When the silver zinc fluoride Ag5Zn2F12 in C2/m, No. 12 is calculated with DFT-r2SCAN, the energy of formation is -1.7 eV/atom.